First-principles data

compound & symmetry & method & result \\
\hline
ordered Hf$_{0.5}$Zr$_{0.5}$O$_2$ & #13 & DFT-r2SCAN & decomposition energy (negative if stable) 34 meV per atom \\
Lu$_{14}$Te$_{18}$Zr & #1 & r²SCAN+rVV10 & decomposition energy (negative if stable) 25 meV per atom; DOS(E$_F$) 0.36 per eV per atom \\